Computed values

With r²SCAN, we obtain for MnPd3Pt4 in I4/mmm a formation energy from the elements of -0.3 eV per atom.

Calculations on triclinic LuMoO₄ in P1̄, #2 (no spin) with r²SCAN yield a formation energy from the elements of -2.8 eV per atom.

Calculations on hexagonal Sc₂BiTe in P6₃/mmc, #194 (no spin) with r2SCAN+rVV10 yield a formation energy from the elements of -1.1 eV per atom.

With r2SCAN+rVV10, we obtain for monoclinic Ag₂GeTeS₂ in Cc, #9 a formation energy from the elements of -0.2 eV per atom.

Calculations on Ag16CdGa8Al7Te32 in I-4 with r2SCAN+rVV10 yield a formation energy from the elements of -0.3 eV per atom.

Calculations on tetragonal CuHg₂AlSe₄ in I4̄2m, #121 with r2SCAN+rVV10 yield a formation energy from the elements of -0.5 eV per atom.

With r2SCAN+rVV10, we obtain for monoclinic Ag₂HgSiTe₂Se₂ in C2, #5 a formation energy from the elements of -0.2 eV per atom.

Calculations on monoclinic Ba₂YCoO₅ in P2₁/c, #14 with HSE06 yield a formation energy from the elements of -2.6 eV per atom.

With r²SCAN, we obtain for orthorhombic Al₁₆Ti₇NbO₄₀ in Fmm2, #42 a formation energy from the elements of -3.3 eV per atom.

Calculations on laitakarite (Bi₄Se₃) in R3̄m, #166 with optB86b-vdW yield a formation energy from the elements of -0.3 eV per atom.

Calculations on orthorhombic PbZrO₄ in Cmmm, #65 with r2SCAN+rVV10 yield a formation energy from the elements of -2.4 eV per atom.

With optB86b-vdW, we obtain for PdSeO4 in C2/c a formation energy from the elements of -0.5 eV per atom.

With r2SCAN+rVV10, we obtain for orthorhombic HfFeP in Pnma, #62 a formation energy from the elements of -1.0 eV per atom.

Calculations on antifluorite K2O in Fm-3m with r2SCAN+rVV10 yield a formation energy from the elements of -1.2 eV per atom. Measurements on K2O (Fm-3m) find a formation enthalpy of -361.5 kJ/mol (298 K).

With r²SCAN, we obtain for orthorhombic BaIn₂ in Imma, #74 a formation energy from the elements of -0.7 eV per atom.

With r²SCAN, we obtain for tetragonal Pd₅CdAs in P4/mmm, #123 a formation energy from the elements of -0.4 eV per atom.

With r²SCAN, we obtain for triclinic YAl₇V₂₄O₇₂ in P1̄, #2 a formation energy from the elements of -2.7 eV per atom.

With r2SCAN+rVV10, we obtain for orthorhombic Y₂(CN₂)NBr in Cmmm, #65 a formation energy from the elements of -1.5 eV per atom.

Calculations on cubic Mg₄Te₃Se in P4̄3m, #215 with r2SCAN+rVV10 yield a formation energy from the elements of -1.1 eV per atom.

Calculations on monoclinic Bi₃SbS₆ in P2₁/m, #11 with HSE06 yield a formation energy from the elements of -0.3 eV per atom.

With r2SCAN+rVV10, we obtain for hexagonal Ca₄Mg₃Al₅ in P6₃/mmc, #194 a formation energy from the elements of -0.3 eV per atom.

With r²SCAN, we obtain for trigonal Ca₂H₃Br in P3̄m1, #164 a formation energy from the elements of -1.1 eV per atom.

With r²SCAN, we obtain for U2O5 in Pbam a formation energy from the elements of -3.5 eV per atom.

With r²SCAN, we obtain for orthorhombic NaCaAlSi₂O₇ in Cmm2, #35 a formation energy from the elements of -3.1 eV per atom.

With r2SCANh, we obtain for LiAg7B24O40 in P1 a formation energy from the elements of -2.3 eV per atom.

With r²SCAN, we obtain for monoclinic V₂Cr₂C₃ in C2/m, #12 a formation energy from the elements of -0.3 eV per atom.

Calculations on normal spinel nickel aluminum oxide with r²SCAN yield a formation energy from the elements of -2.6 eV per atom. As measured, NiAl2O4 (Fd-3m) has a formation enthalpy of -2.845 eV/atom (298 K).

Calculations on monoclinic NiIr₃Si₂ in P2₁/m, #11 with r²SCAN yield a formation energy from the elements of -0.5 eV per atom.

Calculations on orthorhombic Mg₃Ga₂Ge₃ in Pnma, #62 with r²SCAN yield a formation energy from the elements of -0.1 eV per atom.

With r2SCAN+rVV10, we obtain for monoclinic AgZnGaSe₃ in Cm, #8 a formation energy from the elements of -0.6 eV per atom.

With r²SCAN, we obtain for trigonal Au₄ZnIn₂Sn₃ in P3m1, #156 a formation energy from the elements of -0.2 eV per atom.

Calculations on tetragonal VNi₂Ir in I4̄m2, #119 with r²SCAN yield a formation energy from the elements of -0.3 eV per atom.